{"formula": "Li2HgSn", "sg": "No. 216", "xc": "r2SCAN+rVV10", "crystal density [g/cm^3]": 7.28, "energy relative to the most stable decomposition products [meV atom⁻¹]": 4, "cohesive energy of the solid [eV/atom]": 2.22, "D(E_F) [per eV per atom]": 0.07}
{"formula": "Hg3SnF6", "sg": "C2/m", "xc": "r²SCAN", "crystal density [g/cm^3]": 7.78, "energy relative to the most stable decomposition products [meV atom⁻¹]": -22, "cohesive energy of the solid [eV/atom]": 2.93}
{"formula": "Cs2Al2As2O7", "sg": "Imm2", "xc": "r2SCAN+rVV10", "crystal density [g/cm^3]": 4.01, "energy relative to the most stable decomposition products [meV atom⁻¹]": -27, "cohesive energy of the solid [eV/atom]": 5.05}
{"formula": "CsCuZrSe3", "sg": "Cmcm", "xc": "GGA-PBE", "crystal density [g/cm^3]": 5.27, "cohesive energy of the solid [eV/atom]": 4.20}
{"formula": "mercury peroxide", "sg": "No. 12", "xc": "r2SCAN+rVV10", "crystal density [g/cm^3]": 9.04, "energy relative to the most stable decomposition products [meV atom⁻¹]": 318, "cohesive energy of the solid [eV/atom]": 2.15}
{"formula": "MnRh2Se4", "sg": "No. 8", "xc": "r2SCAN+rVV10", "crystal density [g/cm^3]": 7.39, "energy relative to the most stable decomposition products [meV atom⁻¹]": 45, "cohesive energy of the solid [eV/atom]": 4.30}
{"formula": "Tl2SiS3", "sg": "No. 2", "xc": "GGA-PBE", "crystal density [g/cm^3]": 4.61, "energy relative to the most stable decomposition products [meV atom⁻¹]": -24, "cohesive energy of the solid [eV/atom]": 3.56, "measured": "Tl2SiS3 (triclinic, P-1): density = 5.62 g/cm³ (experimental density)"}
{"formula": "IrAsSe", "sg": "No. 198", "xc": "GGA-PBE", "crystal density [g/cm^3]": 10.58, "cohesive energy of the solid [eV/atom]": 4.81, "measured": "IrAsSe (pyrite type, Pa-3): density = 10.97 g/cm³ (298 K, X-ray density)"}
{"formula": "LaNi2Zn2", "sg": "No. 139", "xc": "r²SCAN", "crystal density [g/cm^3]": 7.48, "cohesive energy of the solid [eV/atom]": 3.51, "D(E_F) [per eV per atom]": 0.78}
{"formula": "Rb3Au7", "sg": "Cmmm", "xc": "GGA-PBE", "crystal density [g/cm^3]": 9.48, "energy relative to the most stable decomposition products [meV atom⁻¹]": -26, "cohesive energy of the solid [eV/atom]": 2.65, "D(E_F) [per eV per atom]": 0.23}
{"formula": "ZrTcSi", "sg": "No. 62", "xc": "r²SCAN", "crystal density [g/cm^3]": 7.42, "energy relative to the most stable decomposition products [meV atom⁻¹]": 144, "cohesive energy of the solid [eV/atom]": 6.34, "D(E_F) [per eV per atom]": 0.58}
{"formula": "Mg5Se4I2", "sg": "P-3m1", "xc": "r2SCAN+rVV10", "crystal density [g/cm^3]": 4.39, "energy relative to the most stable decomposition products [meV atom⁻¹]": 17, "cohesive energy of the solid [eV/atom]": 3.46}
{"formula": "LaPt5", "sg": "No. 191", "xc": "r²SCAN", "crystal density [g/cm^3]": 16.52, "energy relative to the most stable decomposition products [meV atom⁻¹]": -109, "cohesive energy of the solid [eV/atom]": 6.22, "D(E_F) [per eV per atom]": 0.65}
{"formula": "YbOsIrB2", "sg": "No. 43", "case": "nonmagnetic calculation", "xc": "r²SCAN", "crystal density [g/cm^3]": 13.19, "cohesive energy of the solid [eV/atom]": 6.57, "D(E_F) [per eV per atom]": 0.95}
{"formula": "Ni2Be2Si", "sg": "No. 139", "xc": "r²SCAN", "crystal density [g/cm^3]": 5.74, "energy relative to the most stable decomposition products [meV atom⁻¹]": 64, "cohesive energy of the solid [eV/atom]": 4.69, "D(E_F) [per eV per atom]": 0.29}
{"formula": "Ti2VBr6", "sg": "No. 34", "xc": "r2SCAN+rVV10", "crystal density [g/cm^3]": 4.55, "cohesive energy of the solid [eV/atom]": 3.91}